Calculated properties

Crystal; System; Functional; Remark; Clamped-film piezoelectric coefficient d33,f along the film normal [pm/V]
polar orthorhombic (Pca21) Hf₀.₅Zr₀.₅O₂ with Ge on 6.25% of the cation sites; Hf₁₅Zr₁₅Ge₂O₆₄ SQS (one configuration), (001) film, in-plane strain +2% biaxial, single domain, long axis labelled 1, polarization axis labelled 3 with its sense taken from the fluorite parent; DFT (PBEsol); not checked against measurements; -7.34
wurtzite-type GaN with gadolinium substituted on 33.3% of the cation sites; (0001) film, -3% biaxial strain, one Ga₃₂Gd₁₆N₄₈ SQS, single-domain; DFT (PBEsol); the same calculation in r2SCAN+rVV10 missed its lab check; 2.71
polar orthorhombic (Pca21) Hf0.5Zr0.5O2 with Ca on 3.12% of the cation sites and compensating vacancies on 1.56% of the O sites; (111) film at -2% biaxial strain, one quasi-random Zr16Hf15CaO63 cell, single domain, axis 1 the long one and 3 along the polarization as counted from fluorite; r2SCAN+rVV10; not checked against measurements; -3.80
polar orthorhombic (Pca21) Hf0.5Zr0.5O2; (001) film at 0% biaxial strain, one quasi-random Hf16Zr16O64 cell, single domain, axis 1 the long one and 3 along the polarization as counted from fluorite; r2SCAN meta-GGA; not checked against measurements; -3.49